Calculations on O interstitial in amorphous InGaZnO4 (cooling rate 3 K/ps) (site relaxing to an O–O peroxide dimer in the 0 charge state, with neighbors Zn at 2.05 Å and In at 2.24 and 2.26 Å on one end, In at 2.13 and 2.17 Å on the other) with HSE06 (remark: a learned potential made the glass; not checked against measurements, and a related check on crystals missed; a single hole may be bound too weakly; one site in one model; includes a lasting rearrangement of the glass) yield a transition level below conduction band (0/-1) of 0.41 eV, a transition level below conduction band (-1/-2) of 1.47 eV, a transition level above valence band (0/-1) of 2.24 eV and a transition level above valence band (-1/-2) of 1.19 eV.